Computed values

According to HISS, CuAg$_7$ (No. 225) has a density of states within about 0.4 eV of the Fermi level of 0.220 states/eV per atom.